Within r2SCAN+rVV10, tetrakis(dimethylamido)hafnium adsorbed on hydroxylated m-HfO₂(1̄11) (2.3 terminal OH/nm², 2.3 bridging OH/nm²) (1.31 nm² of surface per supercell) is found to have a closest Hf···O contact, Hf of the molecule to O of the surface of 2.14 Å, a closest N···Hf contact, N of the molecule to Hf of the surface of 2.35 Å, a closest N···H contact, N of the molecule to H of the surface of 1.75 Å, a maximum Hf-N bond elongation upon adsorption of 15 % and a net Bader charge of the adsorbed molecule of 0.11 e.